| crystal | space group | case | method | remark | energy relative to the P-4m2 order [meV/atom] |
|---|---|---|---|---|---|
| Mn₂IrCo₂PdGa₂ | Fmm2, no. 42 | - | BEEF-vdW | doubtful: it includes the strain energy of another functional's geometry | 40.33 |
| Mn₂IrCo₂PdAl₂ | P4mm, no. 99 | - | DFT-r2SCAN | doubtful: it includes the strain energy of another functional's geometry | 38.59 |
| ordered Mg₀.₅Cd₀.₂₅Zn₀.₂₅Te | Pmm2, no. 25 | - | SCAN+rVV10 | doubtful: it includes the strain energy of another functional's geometry | -3.317 |
| ordered Cs₀.₅K₁.₅S | Ibam, no. 72 | - | DFT (LDA) | doubtful: it includes the strain energy of another functional's geometry | -12.13 |
| La2RhPdB2N2 | C2 | - | BEEF-vdW | doubtful: it includes the strain energy of another functional's geometry | -7.060 |
| ordered In₀.₇₅Ga₀.₂₅Sb | I-42m, no. 121 | - | DFT-PBEsol | - | -4.246 |
| CuInSe₂ | Ima2, no. 46 | ordered C2 structure | DFT-PBEsol | - | 24.89 |
| ordered AlAs₀.₇₅Sb₀.₂₅ | I-42m, no. 121 | - | WC | - | -1.748 |
| In4PAsSb2 | I-42m | - | DFT-HSE06 | doubtful: it includes the strain energy of another functional's geometry | -7.257 |
| In4BiAs2Sb | C222 | C222 order | PBE0 | doubtful: it includes the strain energy of another functional's geometry | 0.848 |
| AgGaTe₂ | Ima2, no. 46 | - | DFT-PBEsol | - | 31.81 |
| ordered Cs₁.₅Rb₀.₅Se | I-42d, no. 122 | - | DFT-r2SCAN | - | -1.403 |
| Ga₄NPAs₂ | I-42m, no. 121 | - | DFT-HSE06 | doubtful: it includes the strain energy of another functional's geometry | -5.995 |
| ordered Hg₀.₅Cd₀.₅Se₀.₅Te₀.₅ | Pmm2, no. 25 | Pmm2 ordering, 67% unlike pairs | DFT-PBEsol | - | 2.733 |
| NiSiP₂ | R3m, no. 160 | - | PET-OMat-S (machine-learned potential) | - | 2.419 |
| Ir₃NiSi₂ | I-42d, no. 122 | - | DFT-HSE06 | doubtful: it includes the strain energy of another functional's geometry | -5.098 |
| Hg4SSe2Te | Pmm2 | - | Stillinger-Weber (force field) | - | -0.416 |
| VNi2Si3 | Ibam | - | rSCAN | doubtful: it includes the strain energy of another functional's geometry | 85.87 |
| Cs2BaCdAs2 | C2 | - | DFT-r2SCAN | - | -6.720 |